A Ga atom (bonded to 5 O; 3.78 Å from the defect) at an O vacancy holding two H (charge 0; as two H on metals; the missing O was bonded to 2 Ga and 1 Zn; nearest metals Ga at 1.9 Å, Zn at 2.1 Å, Ga at 2.5 Å, Ga at 3.1 Å and Zn at 3.4 Å) in a-InGaZnO4 was studied in LAK on r2SCAN geometries (remark: such values missed their lab check; a learned potential made the glass), where its ⁷¹Ga C_Q equals 8.5 MHz.